DFT results

Compound, Space group, Method, Volume [Å³ per atom]
Pt₂PdIrSi₄, Pm, PET-OMat-S (machine-learned potential), 15.0